Task: estimate the r2SCAN meta-GGA result for interstitial O (O_i) in baddeleyite-type HfO2 (net spin moment: 0 μB for charge +2, 1 μB for charge +1) (remark: one charge would lose its carrier to a band; the host also self-traps holes; such barriers missed their lab check, and real ones can be far lower).
Answer: classical barrier to hole trapping by the defect in charge state +1, from configuration-coordinate curves 0.37 eV